defect chalcopyrite CdGa2Te4 in I-4 by PBEsol -> direction-averaged hole mass mh (harmonic mean) 0.195 m_e, arithmetic mean of the Voigt and Reuss shear moduli 17.47 GPa, aggregate Young's modulus Y (VRH) 44.04 GPa, elastic stiffness coefficient c11 44.67 GPa, elastic stiffness coefficient c12 19.06 GPa
trigonal GaAl2P2As in P3m1, (0001) plane strained biaxially by +1% by PBEsol+D3(BJ) -> direction-averaged hole mass mh (harmonic mean) 0.266 m_e, E_strained − E_unstrained 2.361 meV per atom, mean biaxial stress (tension positive) 1.797 GPa
zinc-blende BeSe in F-43m by PBEsol -> direction-averaged hole mass mh (harmonic mean) 0.351 m_e
tetragonal Ga3P2Sb in I-4m2 by PBEsol -> direction-averaged hole mass mh (harmonic mean) 0.121 m_e
α-elemental boron in R-3m, (10-10) in-plane biaxial strain of -2.4%, no out-of-plane cell relaxation by PBEsol+D3(BJ) -> direction-averaged hole mass mh (harmonic mean) 0.268 m_e [experimental value: unstrained B (β-rhombohedral, R-3m): hole mass 1.8 m_e]
cubic ordered CaTe0.25S0.75 in Pm-3m by SCAN -> direction-averaged hole mass mh (harmonic mean) 0.433 m_e, arithmetic mean of the Voigt and Reuss shear moduli 40.39 GPa, aggregate Young's modulus Y (VRH) 96.59 GPa, Γ-point frequency of the computational cell's topmost phonon branch 282.7 cm^-1, excess enthalpy over a mechanical mixture of Fm-3m CaS and Fm-3m CaTe 102.0 meV per atom, isotropic Poisson ratio (VRH) 0.196
tetragonal InAl2As2Sb in I-4m2, in the unit cell of InAl2P2Sb by PBE -> direction-averaged hole mass mh (harmonic mean) 0.158 m_e
β-carborundum, (001) plane strained biaxially by -2.4% by LDA (remark: doubtful) -> direction-averaged hole mass mh (harmonic mean) 0.515 m_e [experimental value: unstrained SiC (3C, F-43m): hole mass 0.45 m_e]
rhombohedral potassium niobium oxide, (0001) in-plane biaxial strain of -2.25%, no out-of-plane cell relaxation by RPBE (remark: doubtful) -> direction-averaged hole mass mh (harmonic mean) 1.810 m_e
cubic GaB3P4 in P-43m by PBE -> direction-averaged hole mass mh (harmonic mean) 0.245 m_e
wurtzite aluminium phosphide in P6_3mc by LDA -> direction-averaged hole mass mh (harmonic mean) 0.447 m_e
wurtzite aluminium nitride, (0001) plane strained biaxially by +1% by WC -> direction-averaged hole mass mh (harmonic mean) 0.648 m_e